At the ωB97M-V//ωB97X-D3(BJ) level, gaseous CH3CHC(O)CH3 (remark: not checked against measurements) shows an adiabatic ionization energy (the cation is rearranged) of 6.91 eV. At the r²SCAN level, vacancy-mediated migration of Ge in TaC (Fm-3m) (on C's site, paired with a vacancy of C) (remark: not checked against measurements) shows a solute-vacancy binding energy (positive if they attract) of 0.03 eV. According to a collision-limit estimate on ωB97M(2)//PBE0-D3(BJ), the gas-phase reaction [Y(OH)3]2 → 2 Y(OH)3 (remark: not checked against measurements) has a log10 of an upper bound on the high-pressure rate constant in s⁻¹ (200 °C) of -11.4, a log10 of an upper bound on the high-pressure rate constant in s⁻¹ (300 °C) of -6.2 and a log10 of an upper bound on the high-pressure rate constant in s⁻¹ (400 °C) of -2.6. According to rev-vdW-DF2//r²SCAN+rVV10, the reaction SnH4(g) + H* → SnH3* + H2(g) (exchange with a surface group; the two bonds swap partners) at a surface Ge atom on H-passivated Ge(111) (1.25 nm² cell) (remark: not checked against measurements) has an activation barrier (from the adsorbed state) of 1.37 eV, a transition-state energy (relative to the separated reactants) of 1.22 eV and an overall barrier (largest rise from any state to a later one, desorption included) of 1.37 eV. At the HSE06 on r²SCAN geometries level, a single interstitial Ba atom in a-SiO2 (mean over cells' lowest sites) (remark: not checked against measurements; a learned potential made the glass; a charge between them is left out, as it didn't stay on the guest) shows a transition level above valence band (+2/0) of 5.08 eV. According to r²SCAN+rVV10//rev-vdW-DF2, the dissociation step *CHCHCHCHC → *CHCHCH + *CHC on the (110) facet of IrAl terminated by both Al and Ir (remark: the same calculation in rev-vdW-DF2 missed its lab check) has an activation barrier from the adsorbed reactant of 1.02 eV. According to r²SCAN+rVV10//rev-vdW-DF2, the dissociation step MoO(NH)(OH)(ad) → MoO(OH)(ad) + NH(ad) on β-Mo2N(001) with mixed Mo/N termination (remark: the same calculation in rev-vdW-DF2 missed its lab check) has an activation barrier from the adsorbed reactant of 0.86 eV. At the r²SCAN level, a Zn atom (bonded to 4 O; to 5 O without the defect; 2.80 Å from the defect) at an O vacancy holding one H (charge +1; as H on metal; the missing O was bonded to 1 In, 1 Ga and 2 Zn; nearest metals Ga at 1.9 Å, In at 2.3 Å, Zn at 2.6 Å, Zn at 3.1 Å and In at 3.6 Å) in amorphous InGaZnO4 (remark: such values missed their lab check; a learned potential made the glass; includes a lasting rearrangement of the glass) shows a quadrupole coupling C_Q of ⁶⁷Zn of 29.4 MHz and a field-gradient asymmetry η of 0.83.